C2Mg2O3Se3 (No. 5) was studied in SevenNet-l3i5 (machine-learned potential) (remark: without LO-TO splitting), where its maximum zone-center phonon frequency (no LO-TO splitting) equals 1653 1/cm.
GeSiTi2 (No. 10) (-2.4% uniaxial deformation along [100]) was studied in PBEsol (remark: doubtful), where its ⟨v_F⟩ equals 3.635 10⁵ m/s.
Within r2SCAN, β-N4Si3 (1.5 GPa) is found to have a computed energy band gap of 4.92 eV. As measured, N4Si3 (amorphous) at ambient pressure has a band gap of 4.8 eV (photoelectron spectroscopy).
Within SevenNet-0 (machine-learned potential), CHfNTa (No. 160) is found to have a formation enthalpy of -1.16 eV/atom.
Within PBE, CsNdO2 (I41/amd) (remark: doubtful: the run may have ended in a false, metastable or unconverged electronic or spin state) is found to have a Fermi-level density of states of 2.903 states/eV per atom and a spin polarization around the Fermi energy of 100 %.
Within PBEsol, wurtzite MgO is found to have a total-energy difference E − E_R-3m of 55.00 meV per atom.
Within PBE, B2 AlCo (No. 221) is found to have a ⟨v_F⟩ of 3.042 10⁵ m/s.
GeO4Si (No. 69) (8 GPa) was studied in HSE06@PBE, where its computed E_g^dir equals 6.548 eV.
HfO6Sr2Ti (No. 25) was studied in PBE (remark: without LO-TO splitting), where its maximum zone-center phonon frequency (no LO-TO splitting) equals 750 1/cm.
Within GFN1-xTB (tight binding), Ti4CN3 (C2/m) (-1% biaxial strain in the (010) plane) is found to have an E(ε) − E(0) of 2.338 meV per atom and a half-trace of the in-plane stress tensor (compression negative) of -4.322 GPa.
MoSeTe (No. 164) was studied in r2SCAN+rVV10 (remark: doubtful: it includes the strain energy of another functional's geometry), where its formation enthalpy equals -0.48 eV/atom.
Ba2BiO6Ta (No. 123) (8 GPa) was studied in PBE (remark: doubtful), where its near-Fermi-level density of states (DOS, window half-width ≈ 0.2 eV) equals 0.108 states/eV per atom.